DFT results

Calculations on tetragonal PbTiO3 in P4mm with B1WC yield a calculated largest energy gap near the Fermi level of 3.120 eV and a calculated electronic gap between occupied and empty levels of 3.120 eV.
With DFT-HSE06, we obtain for a (100)-oriented slab of SrScP (thickness: approx. 10 Å, indexing: ordered cell, substitution: Y for outermost Sc) an electronic density of states near the Fermi level (within about 0.2 eV) of 0.461 states/eV per atom.
With MACE-MPA-0 (machine-learned potential), we obtain for Mg3In2Ga3 in C2/m a mean atomic volume of 21.4 Å^3/atom.
Calculations on B2 TiCo in Pm-3m with r²SCAN+rVV10 yield an electronic density of states near the Fermi level (within about 0.4 eV) of 0.639 states/eV per atom, a spin polarization P close to the Fermi level of 63.96 % and a maximum site-projected spin moment of 1.373 μB.
With DFT-HSE06, we obtain for a neutral tin monovacancy in RuSn in Pm-3m (32-site supercell) (remark: doubtful) a total spin magnetic moment of the cell of 0.500 μB and a maximum site-projected spin moment of 0.040 μB.
With PBEsol+DMFT, we obtain for a free-standing 2D crystal of β-H2CoO2 (3 layers thick) a long-time d-shell moment in the paramagnet (maximum over sites) of 2.875 μB and a largest instantaneous d-electron local moment of 2.896 μB.
Calculations on BaIrRhGa5 in C2/m with DFT-HSE06 yield a calculated band gap of 0.00 eV.
Calculations on a neutral antimony-on-scandium antisite (next to 4 Sb and 2 Se) in Sc4Sb3Se in Cmmm (32-site supercell) with DFT-PBEsol yield an electronic density of states near the Fermi level (within about 0.4 eV) of 0.337 states/eV per atom.
With OFR2, we obtain for ordered LaP0.5As0.5 in P4/mmm an electronic density of states near the Fermi level (within about 0.2 eV) of 0.062 states/eV per atom.
With DFT-HSE06, we obtain for the (100) surface of Sr2Ca2SbBiO in I4mm (9.5 Å film) a calculated band gap of 0.43 eV.
Calculations on a (101)-oriented NaAlPo2 surface in I4/mcm (5.3 Å slab) with DFT-PBEsol yield an E_vac − E_CBM of 3.01 eV.
Calculations on B substituting for C in gamma-MoC in P-6m2 (1 in 18) with MS-PBEl (remark: doubtful: it includes the strain energy of another functional's geometry) yield a ΔE_sub of 0.60 eV.
Calculations on a mercury substitutional on aluminum (site 4 of 6) in Ru2NiAgAl6 in C2 (1 out of 18) with r²SCAN+SOC (remark: doubtful: it includes the strain energy of another functional's geometry) yield a ΔE_sub of 1.90 eV.
With DFT-r2SCAN, we obtain for Zr8N3O2 in C2/m a lattice parameter a of 10.49 angstrom, a b lattice parameter of 6.533 angstrom and a c-axis lattice parameter of 5.625 angstrom.
Calculations on MgI2 in R-3m with r²SCAN+rVV10 yield a calculated smallest direct gap of 4.450 eV.
Calculations on the (110) surface of BaSr4Ca8 in C2/m (15.5 Å film) with DFT-PBEsol yield an electron work function of 2.66 eV.